Calculated properties

formula  space group  theory  remark  energy of formation [eV/atom]
HfAsP  P4/nmm  RPA@r2SCAN  -  -0.85
Rb₄ZnSb₂  R-3m  PET-OMAD-S (machine-learned potential)  -  -0.40
MnCaSe₂  R-3m  HSE  not the ground state  -1.59
ScInTe₃  Cmc2₁  r2SCAN+D3(BJ)  -  -0.93